transition-state theory on rev-vdW-DF2//r2SCAN+rVV10 run on Mo(110) (clean surface), reaction MoO2Br2 → MoO2Br* + Br* at a full inhibitor layer of butanethiol (bound by BuSH → C4H9S* + ½ H2; 5.9 per nm²), in-plane cell area 1.54 nm², pressure of the gas 10 Pa (remark: not checked against measurements; from a constrained structure, not a true saddle; other bonds change too; the inhibitors move aside, over an unknown barrier; the top may be a constrained point on the way into the layer; with estimated vibrations) finished: log10 of the reverse rate constant in s⁻¹ (400 °C) = -13.3
r2SCAN+rVV10 run on W(110) (clean surface), MoCl5 adsorbed on a full inhibitor layer of acetone (bound by acetone → C3H5O* + ½ H2; 4.7 per nm²), lateral cell area: 1.48 nm² (remark: the adsorbed precursor is ionized, so this holds only at about one per cell) finished: shortest distance from the molecule's Cl to an inhibitor's H = 2.53 Å, height of the precursor's Mo above the undisturbed layer's top heavy atom = 2.1 Å, net Bader charge of the adsorbed molecule = -0.84 e
transition-state theory on r2SCAN+rVV10 run on a-HfO2 with a surface OH coverage of 6.7 per nm², reaction O-H* + Hf(NMe2)4 → O-Hf(NMe2)3* + HNMe2 (Hf(NMe2)4 = tetrakis(dimethylamido)hafnium) at a full inhibitor layer of dichlorodimethylsilane (bound by SiMe2Cl2 + H* → SiC2H6Cl* + HCl; 3.3 per nm²), less one molecule per cell,, in-plane cell area 1.19 nm², pressure of the gas 10 Pa (remark: not checked against measurements; one patch of a glass that a learned potential made; the top may be a constrained point on the way into the layer; with estimated vibrations) finished: Arrhenius activation energy of the reaction from the adsorbed state (250 °C) = 0.32 eV, log10 of the prefactor of the reaction from the adsorbed state in s⁻¹ (250 °C) = 8.7, log10 of the rate constant of the reaction from the adsorbed state in s⁻¹ (250 °C) = 5.6, log10 of the reverse rate constant in s⁻¹ (250 °C) = 7.2, log10 of the reaction probability per collision (250 °C) = -7.3
r2SCAN+rVV10 run on Ru(0001) (clean surface), reaction Hf(MeCp)2Me2 → Hf(MeCp)Me2* + MeCp* (Hf(MeCp)2Me2 = dimethylbis(methylcyclopentadienyl)hafnium) at a full inhibitor layer of butanethiol (bound by BuSH → C4H9S* + ½ H2; 5.7 per nm²), lateral cell area: 1.57 nm² (remark: not checked against measurements; a surface atom is drawn up, over an unknown barrier; the top may be a constrained point on the way into the layer) finished: transition-state energy (relative to the separated reactants) = 7.11 eV, shift of the transition-state energy by the inhibitor (inhibited less uninhibited surface, each at its best site) = 10.04 eV
rev-vdW-DF2//r2SCAN+rVV10 run on Mo native oxide, modeled as a-MoO3 with 4.1 OH/nm², tetrakis(dimethylamido)hafnium adsorbed on a full inhibitor layer of bis(dimethylamino)dimethylsilane (bound by SiMe2(NMe2)2 + H* → SiC4H12N* + C2H7N; 2.0 per nm²), lateral cell area: 1.46 nm² (remark: not checked against measurements; includes a rearrangement of the surface; one patch of a glass that a learned potential made) finished: molecular adsorption energy (negative if bound) = -0.92 eV
transition-state theory on r2SCAN+rVV10 run on methylated amorphous SiO2 (a model of SiOCH), with 2.8 Si-CH3 and 1.4 OH per nm², bis(N,N'-diisopropylacetamidinato)cobalt adsorbed on a full inhibitor layer of (dimethylamino)trimethylsilane (bound by SiMe3(NMe2) + H* → SiC3H9* + C2H7N; 0.7 per nm²), 1.45 nm² cell (remark: not checked against measurements; one patch of a glass that a learned potential made; the slab may have a lower form; with estimated vibrations) finished: log10 of the rate constant of molecular desorption in s⁻¹ (150 °C) = 11.4
transition-state theory on r2SCAN+rVV10 run on bare (100) face of TiN, reaction Mo(CO)6 → Mo(CO)5* + CO* at a full inhibitor layer of methanesulfonic acid (bound by MeSO3H → CH3SO3* + ½ H2; 5.6 per nm²), less one molecule per cell,, in-plane cell area 1.78 nm², pressure of the gas 10 Pa (remark: not checked against measurements; a surface atom is drawn up, over an unknown barrier; from a constrained structure, not a true saddle; its electronic state is in doubt; the final products' energy is unknown; with estimated vibrations) finished: log10 of the net rate per site in s⁻¹, ignoring competing reactions (150 °C) = -40.7, log10 of the net rate per site in s⁻¹, ignoring competing reactions (250 °C) = -33.3, log10 of the net rate per site in s⁻¹, ignoring competing reactions (350 °C) = -28.3
HSE06-D3(BJ)//r2SCAN+rVV10 run on 4H-SiC(0001), with one OH on each top Si atom, reaction Mo(PhEt)2 → Mo(PhEt)* + PhEt (Mo(PhEt)2 = bis(ethylbenzene)molybdenum), 0.98 nm² cell (remark: not checked against measurements; its electronic state is in doubt; on the hexagonally stacked one of this polytype's two terraces; the path was followed in a higher electronic state) finished: reaction energy (from the separated reactants to the adsorbed products) = 0.29 eV, desorption energy of the gaseous product = 0.74 eV
transition-state theory on r2SCAN+rVV10 run on bare amorphous Al2O3, reaction RuCp2 → Ru(C5H5)* + C5H5* (RuCp2 = bis(cyclopentadienyl)ruthenium), 1.11 nm² cell, gas at 10 Pa (remark: this method missed its lab check on sticking probabilities; a lower path may exist; includes a rearrangement of the surface; one patch of a glass that a learned potential made; the product can fall back, so it assumes a further step that takes 1 s) finished: log10 of the net rate per site in s⁻¹, ignoring competing reactions (150 °C) = -17.6, log10 of the net rate per site in s⁻¹, ignoring competing reactions (250 °C) = -16.3, log10 of the net rate per site in s⁻¹, ignoring competing reactions (350 °C) = -15.7, log10 of the net rate per site in s⁻¹, ignoring competing reactions (450 °C) = -15.3
rev-vdW-DF2//r2SCAN+rVV10 run on Cu(111) (clean surface), tricarbonyl(trimethylenemethane)ruthenium adsorbed on a full inhibitor layer of 1,3-diisopropylimidazol-2-ylidene (bound by IiPr → IiPr*; 1.3 per nm²), lateral cell area: 1.48 nm² (remark: not checked against measurements) finished: molecular adsorption energy (negative if bound) = -0.40 eV
transition-state theory on ωB97M-V//r2SCAN+rVV10 run on Si(100)-(2×1), with one NH2 and one H on each dimer, and every NH2 on the same side of the row, reaction N-H* + Hf(MeCp)2Me(OMe) → N-Hf(MeCp)2(OMe)* + CH4 (Hf(MeCp)2Me(OMe) = methoxo(methyl)bis(methylcyclopentadienyl)hafnium), 1.18 nm² cell, gas at 10 Pa (remark: r2SCAN+rVV10 missed its lab check on sticking probabilities; crowded by its periodic images) finished: log10 of the net rate per site in s⁻¹, ignoring competing reactions (150 °C) = -7.5, log10 of the net rate per site in s⁻¹, ignoring competing reactions (250 °C) = -6.8, log10 of the net rate per site in s⁻¹, ignoring competing reactions (350 °C) = -6.4, log10 of the net rate per site in s⁻¹, ignoring competing reactions (450 °C) = -6.1
transition-state theory on HSE06-D3(BJ)//r2SCAN+rVV10 run on wurtzite CoO(0001) with 5.7 bridging OH per nm² (a model of cobalt's native oxide), reaction HfCp(NMe2)3 → Hf(C5H5)(NMe2)2* + NMe2* (HfCp(NMe2)3 = (cyclopentadienyl)tris(dimethylamido)hafnium), 1.40 nm² cell, gas at 10 Pa (remark: r2SCAN+rVV10 missed its lab check on sticking probabilities; a lower path may exist; includes a rearrangement of the surface; with estimated vibrations) finished: log10 of the rate constant of the reaction from the adsorbed state in s⁻¹ (250 °C) = 7.5